First-principles data

Dy3Cu4Ge4 (dysprosium copper germanide) (space group Immm, #71)
functional: r²SCAN
colour CIELAB (L*): 73
colour CIELAB (a*): 4
colour CIELAB (b*): -2
colour CIELAB (C*): 4

LaRu4B4 (lanthanum ruthenium boride) (space group P42/n, #86)
functional: r²SCAN
colour CIELAB (L*): 77
colour CIELAB (a*): 1
colour CIELAB (b*): 0.00
colour CIELAB (C*): 1

Nb3ZnC (niobium zinc carbide) (space group Cmcm, #63)
functional: r²SCAN
colour CIELAB (L*): 77
colour CIELAB (a*): 0.00
colour CIELAB (b*): 1
colour CIELAB (C*): 1

Mg13Al14 (space group Im-3m)
functional: r²SCAN
colour CIELAB (L*): 96
colour CIELAB (a*): 0.00
colour CIELAB (b*): 0.00
colour CIELAB (C*): 0.00

Au2HfIn (space group Fm-3m)
functional: r²SCAN
colour CIELAB (L*): 82
colour CIELAB (a*): 1
colour CIELAB (b*): 8
colour CIELAB (C*): 8

RhTe2S6 (space group C2/m, #12)
functional: r2SCAN+rVV10
colour CIELAB (L*): 68
colour CIELAB (a*): -1
colour CIELAB (b*): -3
colour CIELAB (C*): 3

RhIr3 intermetallic (space group Pm-3m, #221)
functional: r²SCAN
colour CIELAB (L*): 90
colour CIELAB (a*): 0.00
colour CIELAB (b*): 0.00
colour CIELAB (C*): 0.00

La2Pt4Ge3P (space group P-4m2)
functional: r²SCAN
colour CIELAB (L*): 73
colour CIELAB (a*): 0.00
colour CIELAB (b*): 4
colour CIELAB (C*): 4

Rh6Pt (space group C2/m)
functional: r²SCAN
colour CIELAB (L*): 92
colour CIELAB (a*): 0.00
colour CIELAB (b*): 3
colour CIELAB (C*): 3

ThAl3 (space group P63/mmc)
functional: r²SCAN
colour CIELAB (L*): 85
colour CIELAB (a*): -1
colour CIELAB (b*): 2
colour CIELAB (C*): 2

NaAuGe (sodium gold germanide) (space group Imm2, #44)
functional: r²SCAN
colour CIELAB (L*): 75
colour CIELAB (a*): 2
colour CIELAB (b*): -5
colour CIELAB (C*): 6

Cu2Si (copper silicide) (space group C2/m, #12)
functional: r²SCAN
colour CIELAB (L*): 83
colour CIELAB (a*): 0.00
colour CIELAB (b*): 2
colour CIELAB (C*): 2

YCuAg2 intermetallic (space group Cmcm, #63)
functional: r²SCAN
colour CIELAB (L*): 78
colour CIELAB (a*): 2
colour CIELAB (b*): 5
colour CIELAB (C*): 5

TaW2Mo8 intermetallic (space group C2/m, #12)
functional: r²SCAN
colour CIELAB (L*): 81
colour CIELAB (a*): 2
colour CIELAB (b*): -1
colour CIELAB (C*): 2

Hf6NbSn2 (space group P-62m)
functional: r²SCAN
colour CIELAB (L*): 79
colour CIELAB (a*): 0.00
colour CIELAB (b*): 2
colour CIELAB (C*): 2

La3MgO (space group Imm2)
functional: r2SCAN+rVV10
colour CIELAB (L*): 82
colour CIELAB (a*): -1
colour CIELAB (b*): 7
colour CIELAB (C*): 7

TmAgPb intermetallic (space group P-62m, #189)
functional: r²SCAN
colour CIELAB (L*): 77
colour CIELAB (a*): -1
colour CIELAB (b*): -2
colour CIELAB (C*): 3

Ga2SnBi (space group P21/m)
functional: r2SCAN+rVV10
colour CIELAB (L*): 94
colour CIELAB (a*): 0.00
colour CIELAB (b*): 4
colour CIELAB (C*): 4

Mg3RhIn intermetallic (space group C2/m, #12)
functional: r²SCAN
colour CIELAB (L*): 79
colour CIELAB (a*): 0.00
colour CIELAB (b*): -2
colour CIELAB (C*): 2

VW5Mo6 intermetallic (space group Immm, #71)
functional: r²SCAN
colour CIELAB (L*): 79
colour CIELAB (a*): 2
colour CIELAB (b*): 0.00
colour CIELAB (C*): 2

Nb5Pd4As4 (niobium palladium arsenide) (space group I4/m, #87)
functional: r²SCAN
colour CIELAB (L*): 76
colour CIELAB (a*): -1
colour CIELAB (b*): 1
colour CIELAB (C*): 1

Ti6WRu5 intermetallic (space group Immm, #71)
functional: r²SCAN
colour CIELAB (L*): 83
colour CIELAB (a*): -1
colour CIELAB (b*): 2
colour CIELAB (C*): 2

CuHfZrS4 (copper hafnium zirconium sulfide) (space group Imma, #74)
functional: r²SCAN
colour CIELAB (L*): 67
colour CIELAB (a*): -5
colour CIELAB (b*): 8
colour CIELAB (C*): 9

Ti2Pd3Pt intermetallic (space group Cmmm, #65)
functional: r²SCAN
colour CIELAB (L*): 79
colour CIELAB (a*): 0.00
colour CIELAB (b*): 0.00
colour CIELAB (C*): 0.00